Calculated properties

At the rev-vdW-DF2//r2SCAN+rVV10 level, the etch step (*O)3SiCl + Cl2(g) → (*O)2SiCl2 + *OCl (Cl2 breaking the Si-O back bond) on hydroxylated (101) face of α-cristobalite (SiO2) bearing 4.9 Q³ silanols per nm² (lateral cell size: 1.63 nm²) (remark: r2SCAN+rVV10 missed its lab check on barriers; a lower path may exist) shows an activation barrier (from the adsorbed state) of 2.73 eV, a transition-state energy (relative to the separated reactants) of 2.37 eV, a reverse barrier of 0.40 eV and an overall barrier (largest rise from any state to a later one) of 2.73 eV.